Calculated properties

[r2SCAN+rVV10] CsNa₂As [Pmmn]: distance to the next valence band = 0.04 eV
[r2SCAN] β-diniobium carbide [P3̄1m]: interband ε2 (3 eV) = 16, interband ε2 (5 eV) = 11
[r2SCAN+rVV10] NaAgRe₂O₈ [C2/m]: distance to the next valence band = 0.05 eV
[r2SCAN] barium gallate [C2]: mean Bader charge (Ba) = 1.65 e, mean Bader charge (Ga) = 1.89 e, mean Bader charge (O) = -1.36 e